Y₂Ru₂BSi₂ (C2/m), boron-site chlorine, 1 in 4 | r2SCAN | density of states within about 0.4 eV of the Fermi level 0.442 states/eV per atom
TaMoAs₄ (Cm), tantalum-site niobium, 1 in 6 | BEEF-vdW | density of states within about 0.4 eV of the Fermi level 0.456 states/eV per atom
EuGa₂Al₂ (I4/mmm) | TASK (remark: doubtful: the run may have ended in a false, metastable or unconverged electronic or spin state) | density of states within about 0.4 eV of the Fermi level 0.497 states/eV per atom | spin polarisation near the Fermi level 54.71 % | largest spin moment on one atom 6.560 μB
VW (Pm3̄m), neutral tungsten vacancy, 32-atom cell | r2SCAN | density of states within about 0.4 eV of the Fermi level 0.892 states/eV per atom
NbVMo6 (Amm2), Zr substituting for Nb, 1 in 4 | HSE06 | density of states within about 0.4 eV of the Fermi level 0.419 states/eV per atom
Sc₄AlInSe₂ (P2/m) | PBEsol | density of states within about 0.4 eV of the Fermi level 0.480 states/eV per atom | energy of mixing from Sc2InSe and Sc2AlSe in the R-3m structure 7.245 meV/atom
Pt3Ni5GeSi3 (Pm) | r2SCAN | density of states within about 0.4 eV of the Fermi level 0.224 states/eV per atom
D022 vanadium trialuminide, aluminum-site lead (site 1 of 2), 1 in 27 | HSE06 | density of states within about 0.4 eV of the Fermi level 0.108 states/eV per atom